DFT results

Ca8La8Mn7Fe8VO48 (space group P1, No. 1) was studied in r2SCAN+U, where its bulk modulus B equals 185 GPa.
Within r2SCAN+rVV10, BeCN2 (space group I-4m2, No. 119) is found to have a bulk modulus B of 129 GPa.